Simulation summary

Calculations on a film, in (100) orientation, of Zr2PdH2 (~8 Å thick, outermost H replaced by Br) with DFT-PBEsol yield a vacuum work function of 3.76 eV.